DFT results

Compound  Space group  System  Theory  Remark  Work function [eV]
Ti4IrCu  P4/mmm  (110) surface, 6.4 Å film  r²SCAN  -  4.02
Mo4TaTi(100) surface  #65  8.9 Å thick film  r²SCAN  -  4.51
Ni2SrGe(10-10) surface  #166  9.4 Å thick film  HSE06  -  3.36
BiGa4In(11-20) surface  #191  11.8 Å thick film  PBEsol+D3  -  4.18
Ni2Hf2Mg  -  (100) slab, slab thickness of about 7 Å, indexed in the ordered cell, Hf atoms nearest the surface replaced with Ti  r²SCAN  doubtful  3.96
Cu2Pt3(10-10) surface  #164  7.0 Å thick film  PBEsol  -  5.21
FeIrCo4  Pmmm  (110) surface, 8.2 Å film  OFR2  not the ground state  5.14
ZnMgSr  -  (001) slab, slab thickness of about 8 Å, indexed in the ordered cell, Sr atoms nearest the surface replaced with Ba  LDA+U  -  2.24
Si4CGe3(11-20) surface  #156  5.5 Å thick film  r2SCAN+rVV10  -  4.99
In2Pt3Sb(010) surface  #63  10.6 Å thick film  HISS  -  4.44
In2AuPd  -  (110) slab, t ≈ 12 Å, outermost In atoms replaced with Sb  HISS  doubtful  4.36
Nb2RuAl3  -  (10-10) film, about 13 Å thick (on the ordered crystal's own axes)  HSE06  -  4.09
VMoS4  -  neutral v(S) (next to 1 Mo and 2 V) in a sheet, 36-atom host supercell  r2SCAN+SOC  -  5.85
MoZrSe4  -  P(Se) (next to 2 Mo and 1 Zr) in a sheet, 1 in every 24 substituted  LDA  doubtful: a missing or small moment may come from starting with too little spin, or none  5.80
ZnCu2PdY4  -  (11-20) slab, ~7 Å thick ({110} of the parent cubic lattice)  LDA  -  2.91
NiVO4  C2/m  (001) surface, 12.0 Å film  r2SCAN+rVV10  -  6.86
IrLaSbO(100) surface  #129  8.4 Å thick film  vdW-DF-C09  -  3.37
Sn5In  -  (010) slab, ~14 Å slab cut parallel to the {110} planes of the tetragonal parent structure  AM05  -  3.77
Ru2CaC2(100) surface  #139  5.7 Å thick film  r²SCAN  doubtful  4.39
Ga4In3Ge2(10-10) surface  #189  12.5 Å thick film  PBEsol  -  4.15
NiCo2Ta  -  (100) slab, t ≈ 9 Å, outermost Co atoms replaced with Ir  r²SCAN  doubtful  4.75
Pt4RuW5(110) surface  #123  7.7 Å thick film  PBEsol  -  4.83
Sn3CuAu2(11-20) surface  #182  7.4 Å thick film  HISS  -  4.40
NiCaGe(100) surface  #129  10.3 Å thick film  HISS  -  3.27